Computed values

Task: estimate the TASK result for an N vacancy near the interface of SiO2 on the polar faces of GaN (5.9 Å into the GaN from interface 2, the N face, (000-1), of GaN against SiO2, at a site bonded to 4 Ga) (remark: one site in one model; shallow levels aren't counted).
Answer: stable charge with the Fermi level at the VBM of GaN 3 e and stable charge with the Fermi level at the CBM of GaN -1 e

Q: What does HSE give for N vacancy close to the GaN(0001)/Al$_{2}$O$_{3}$ interface (depth 6.2 Å in GaN, interface 2 = N-polar (000-1) GaN meeting Al$_{2}$O$_{3}$, 4 Ga nearest neighbours) (remark: one site in one model; shallow levels aren't counted)?
A: The stable charge with the Fermi level at the VBM of GaN is 3 e and the stable charge with the Fermi level at the CBM of GaN is -1 e.